Computed values

AsMg₂N₃ in Cmc2₁ / DFT-LDA / hole effective mass (harmonic mean over directions): 1.259 m₀
ordered Ga₀.₂Al₀.₈N in Imm2 / SCAN (remark: doubtful) / hole effective mass (harmonic mean over directions): 0.892 m₀
CaO₆Zn₅ in P31m / LMBJ / hole effective mass (harmonic mean over directions): 1.534 m₀
ordered Cd₀.₅Mg₀.₅S₀.₅Se₀.₅ in Cm / DFT (r2SCAN) (remark: doubtful) / hole effective mass (harmonic mean over directions): 0.642 m₀
NaRbTe in P4/nmm / EV93 (remark: doubtful) / hole effective mass (harmonic mean over directions): 1.199 m₀
GeP₂Sr in I4̄2d / r2SCAN-L / hole effective mass (harmonic mean over directions): 0.373 m₀
KICl2 in P63/mmc / SCAN+rVV10 / hole effective mass (harmonic mean over directions): 1.714 m₀
SrSbBiO6 in P312 / DFT (r2SCAN) / hole effective mass (harmonic mean over directions): 3.966 m₀
LiNaAlGaS4 in I-4 / DFT (r2SCAN) / hole effective mass (harmonic mean over directions): 0.741 m₀ / maximum zone-centre phonon frequency ω_max of the modelled cell: 446.7 cm-1 / mixing enthalpy with respect to I4̄ LiNaAl₂S₄ and I4̄ LiNaGa₂S₄: 2.034 meV atom⁻¹
CsGaTe2 in C2 / TASK / hole effective mass (harmonic mean over directions): 0.953 m₀
Cl₅Cs₂ITh in I4mm / DFT (PBEsol) / hole effective mass (harmonic mean over directions): 1.129 m₀ / maximum zone-centre phonon frequency ω_max of the modelled cell: 291.6 cm-1
YScGa2O4Se2 in I4mm / DFT (r2SCAN) / hole effective mass (harmonic mean over directions): 0.712 m₀ / maximum zone-centre phonon frequency ω_max of the modelled cell: 651.3 cm-1 / mixing enthalpy with respect to P4mm YGaO₂Se and P4mm ScGaO₂Se: -0.426 meV atom⁻¹
AsO₁₀SbTa₂ in P4̄ / r2SCAN+D3(BJ)-ATM (remark: doubtful) / hole effective mass (harmonic mean over directions): 2.795 m₀
Cd2Pb2SSe3 in P3m1 / rMS-RPBEl / hole effective mass (harmonic mean over directions): 0.770 m₀
InKS₂ in R3m / DFT (PBEsol) (remark: doubtful) / hole effective mass (harmonic mean over directions): 0.797 m₀
H₂KPdRb in Cmcm / EV93 / hole effective mass (harmonic mean over directions): 1.596 m₀
Sr2AuAs in R-3m / DFT (r2SCAN) / hole effective mass (harmonic mean over directions): 0.456 m₀
YSc3Al2N6 in P2/m / DFT (r2SCAN) / hole effective mass (harmonic mean over directions): 0.352 m₀
Rb4Au2HCl in P2/m / DFT (PBEsol) / hole effective mass (harmonic mean over directions): 1.084 m₀ / arithmetic mean of the Voigt and Reuss shear moduli: 6.08 GPa / Hill-averaged Young's modulus: 15.66 GPa / maximum zone-centre phonon frequency ω_max of the modelled cell: 438.3 cm-1 / Voigt-Reuss-Hill Poisson ratio ν_VRH: 0.289 / longitudinal acoustic velocity (polycrystalline average): 2.135 km/s
CdMgTe₃Zn in P1 / TASK / hole effective mass (harmonic mean over directions): 0.354 m₀
LiZn2AlSe4 in I-42m / DFT (r2SCAN) / hole effective mass (harmonic mean over directions): 0.517 m₀
IrAsTe in Pca21 / DFT (PBEsol) / hole effective mass (harmonic mean over directions): 0.336 m₀ / arithmetic mean of the Voigt and Reuss shear moduli: 96.53 GPa / Hill-averaged Young's modulus: 240.2 GPa / Voigt-Reuss-Hill Poisson ratio ν_VRH: 0.244 / longitudinal acoustic velocity (polycrystalline average): 5.054 km/s
HfO₆Pd₂ in P3̄1m / AM05+U / hole effective mass (harmonic mean over directions): 1.442 m₀
ordered Hf₀.₅Ti₀.₅NBr in P2/m / DFT-LDA / hole effective mass (harmonic mean over directions): 1.274 m₀
AgAsMgO₄ in Cmcm / DFT-LDA (remark: doubtful) / hole effective mass (harmonic mean over directions): 2.446 m₀
MgN₂Ti in Pmmn / PBEsol+SOC / hole effective mass (harmonic mean over directions): 0.468 m₀
LiS₃V in Cm / r2SCAN+D3(BJ)-ATM / hole effective mass (harmonic mean over directions): 1.636 m₀
AsMg₅P₇ in Cm / DFT (PBEsol) / hole effective mass (harmonic mean over directions): 0.427 m₀ / arithmetic mean of the Voigt and Reuss shear moduli: 44.22 GPa / Hill-averaged Young's modulus: 108.6 GPa / Voigt-Reuss-Hill Poisson ratio ν_VRH: 0.227 / longitudinal acoustic velocity (polycrystalline average): 6.600 km/s
ordered IrPTe₀.₇₅S₀.₂₅ in R3 / r2SCAN+D3(BJ)-ATM / hole effective mass (harmonic mean over directions): 0.386 m₀ / maximum zone-centre phonon frequency ω_max of the modelled cell: 407.6 cm-1 / mixing enthalpy with respect to P213 IrPTe and P213 IrPS: 64.22 meV atom⁻¹
CsRb2BiF6 in R3 / DFT (PBEsol) / hole effective mass (harmonic mean over directions): 2.891 m₀ / arithmetic mean of the Voigt and Reuss shear moduli: 8.95 GPa / Hill-averaged Young's modulus: 23.82 GPa / second-order elastic constant C11: 43.18 GPa / second-order elastic constant C12: 24.93 GPa
As₃BiS₂Te₄ in R3m / r2SCAN+D3(BJ)-ATM / hole effective mass (harmonic mean over directions): 0.246 m₀
S₃ScY in C2/m / DFT-LDA / hole effective mass (harmonic mean over directions): 0.958 m₀